r²SCAN+rVV10 run on a shorted capacitor of wurtzite Al0.67Sc0.33N (0001) between Pt(111) electrodes, 8 cation planes thick, ordered alloy with zigzag chains of the rarer cation, fcc Pt strained to fit the film, abrupt single-domain model, with 1/3 H added for each outermost cation at its top interface, polarized away from the top interface, planes counted from the interface that the polarization points away from (remark: not checked against measurements) finished: out-of-plane polar cation-anion offset in cation plane 7 = 0.51 Å, out-of-plane polar cation-anion offset in cation plane 8 = 0.56 Å